| formula | functional | remark | result |
|---|---|---|---|
| the gas-phase reaction SeCl(SMe) → SeCl + SMe | a collision-limit estimate on ωB97M(2)//PBE0-D3(BJ) | not checked against measurements | upper bound on log10(k∞/s⁻¹) at 200 °C -9.2; upper bound on log10(k∞/s⁻¹) at 300 °C -4.6; upper bound on log10(k∞/s⁻¹) at 400 °C -1.4 |
| gas-phase reaction NbF4 → NbF3 + F | a collision-limit estimate on ωB97M(2)//PBE0-D3(BJ) | not checked against measurements; a ground state's spin is unsure | upper bound on log10(k∞/s⁻¹) at 200 °C -43.4; upper bound on log10(k∞/s⁻¹) at 300 °C -32.8; upper bound on log10(k∞/s⁻¹) at 400 °C -25.4 |
| gas-phase reaction GaH3(NHMe2) → GaH3 + HNMe2 | a collision-limit estimate on ωB97M(2)//PBE0-D3(BJ) | not checked against measurements | upper bound on log10(k∞/s⁻¹) at 200 °C 5.5; upper bound on log10(k∞/s⁻¹) at 300 °C 7.5; upper bound on log10(k∞/s⁻¹) at 400 °C 8.9 |
| gas-phase reaction GaBr3(C2H4) → GaBr3 + C2H4 | a collision-limit estimate on CCSD(T)//PBE0-D3(BJ) | not checked against measurements; a ligand is only loosely held | upper bound on log10(k∞/s⁻¹) at 200 °C 12.9 |